We ran r2SCAN on the platinum silicide Pt2Si3 (Pnma) and found that its modulus of rigidity (G) is 81 GPa and its Young modulus is 209 GPa.
When Ni(BF4)F (P4/n) is calculated with r²SCAN+U+rVV10, the modulus of rigidity (G) is 37 GPa and the Young modulus is 92 GPa.
We ran r2SCAN on the ruthenium gallium germanide Ru3GaGe2 (P-3m1) and found that its modulus of rigidity (G) is 77 GPa and its Young modulus is 207 GPa.
We ran r2SCAN on Ti2Re3Al intermetallic (P6_3/mmc) and found that its modulus of rigidity (G) is 101 GPa and its Young modulus is 265 GPa.
When BaLaBiZnO6 (Pc) is calculated with r2SCAN, the modulus of rigidity (G) is 49 GPa and the Young modulus is 130 GPa.
We ran r2SCAN on the cobalt nickel silicide Co3NiSi4 (R3) and found that its modulus of rigidity (G) is 119 GPa and its Young modulus is 306 GPa.
We ran r²SCAN+U on barium nickel tantalate (Ba3NiTa2O9) (P-3m1) and found that its modulus of rigidity (G) is 87 GPa and its Young modulus is 219 GPa.
When CuAu3Be4 intermetallic (R3) is calculated with r2SCAN, the modulus of rigidity (G) is 42 GPa and the Young modulus is 117 GPa.